Computed values

Calculations on the (11-20) InGaSe$_3$ surface (space group P6$_1$, #169) with r2SCAN yield an ionization energy of 6.0 eV.